First-principles data

| Compound | System | Theory | Remark | Harmonic-oscillator adsorption free energy at 10 Pa, 200 °C [eV] | Harmonic-oscillator adsorption free energy at 10 Pa, 300 °C [eV] | Harmonic-oscillator adsorption free energy at 10 Pa, 400 °C [eV] |
|---|---|---|---|---|---|---|
| HN(CH3)2* on Si-terminated TiSi(210) (cell axes b < c < a) | - | r2SCAN+rVV10//rev-vdW-DF2 | the same calculation in rev-vdW-DF2 missed its lab check on binding energies | -0.19 | 0.06 | 0.31 |
| RuO4 adsorbed on Ru/Si-terminated CsCl-type RuSi(110) | - | rev-vdW-DF2 | this method missed its lab check on binding energies | -3.41 | -3.13 | -2.87 |
| cyclo[CH(SiI3)CHCHCHCH] adsorbate on C54-structured TiSi2(111) with Si termination | - | optB88-vdW//rev-vdW-DF2 | the same calculation in rev-vdW-DF2 missed its lab check on binding energies | 0.45 | 0.78 | 1.10 |
| AlF2I adsorbed on the Al/Rh termination of RhAl(110) | - | RPBE//rev-vdW-DF2 | the same calculation in rev-vdW-DF2 missed its lab check on binding energies; a pose with a barely broken bond is lower; some starts fell apart, so it may be short-lived | 0.13 | 0.40 | 0.68 |
| SiCl3I adsorbed on the Si-terminated (10-11) surface of hexagonal MoSi2 | - | rev-vdW-DF2 | this method missed its lab check on binding energies | 0.74 | 1.00 | 1.25 |
| Al(N(CH3)2)2Br adsorbed on Al-terminated γ-TiAl(110) | - | rev-vdW-DF2 | this method missed its lab check on binding energies | -1.27 | -0.95 | -0.64 |
| CH3F adsorbed on Ni-terminated δ-Ni2Si(100) (axes b < a < c) | - | optB88-vdW//rev-vdW-DF2 | the same calculation in rev-vdW-DF2 missed its lab check on binding energies | 0.64 | 0.84 | 1.04 |
| AlF3 adsorbed on the Al/Ir termination of IrAl(110) | - | rev-vdW-DF2 | this method missed its lab check on binding energies | -0.90 | -0.64 | -0.38 |
| SiI2 on the Si-terminated (110) surface of Mo3Si | - | RPBE//rev-vdW-DF2 | the same calculation in rev-vdW-DF2 missed its lab check on binding energies; some starts fell apart, so it may be short-lived | -0.47 | -0.21 | 0.05 |
| adsorbed acetylacetonato complex Zn(C2H5)(acac) on Co(0001) | acac: acetylacetonate | r2SCAN+rVV10//rev-vdW-DF2 | the same calculation in rev-vdW-DF2 missed its lab check on binding energies; a bond is so stretched that an adsorbate may be little more than its pieces; some starts fell apart, so it may be short-lived | -0.48 | -0.17 | 0.13 |
| HiPr-amd adsorbed on Si-terminated CoSi2(111) | HiPr-amd: N,N'-diisopropylacetamidine | rev-vdW-DF2 | this method missed its lab check on binding energies | -0.04 | 0.27 | 0.57 |
| CH2CCH2 adsorbed on N-terminated ε-TaN(10-11) | - | r2SCAN+rVV10//rev-vdW-DF2 | the same calculation in rev-vdW-DF2 missed its lab check on binding energies | -2.49 | -2.20 | -1.92 |
| AlFI2 adsorbed on the Al/Co termination of CoAl(110) | - | optB88-vdW//rev-vdW-DF2 | the same calculation in rev-vdW-DF2 missed its lab check on binding energies; an adsorbate has partly split; some starts fell apart, so it may be short-lived | -1.94 | -1.67 | -1.40 |
| SiH2Br2 adsorbed on the W(110) surface | - | RPBE//rev-vdW-DF2 | the same calculation in rev-vdW-DF2 missed its lab check on binding energies; some starts fell apart, so it may be short-lived | -0.56 | -0.30 | -0.04 |
| CH3C(CH2)NH2 adsorbed on the Al/Ni termination of NiAl(110) | - | rev-vdW-DF2 | this method missed its lab check on binding energies | 0.37 | 0.62 | 0.87 |
| BH2Cl adsorbed on the Mo(321) surface | - | optB88-vdW//rev-vdW-DF2 | the same calculation in rev-vdW-DF2 missed its lab check on binding energies; some starts fell apart, so it may be short-lived | -1.26 | -1.00 | -0.74 |